compound & symmetry & system & functional & result \\
\hline
Sr3Al2Ge4 & C2/m & holes & HSE06 + spin-orbit coupling & highest power factor over relaxation time (with a coefficient of at least 100 microvolt per K, 900 K) 28 ×10¹⁰ W/(m K² s) \\
MgHgSe$_{2}$ & R3m & - & r²SCAN+rVV10 & mean phonon frequency (Mg) 243 cm-1; mean phonon frequency (Hg) 59 cm-1; mean phonon frequency (Se) 141 cm-1 \\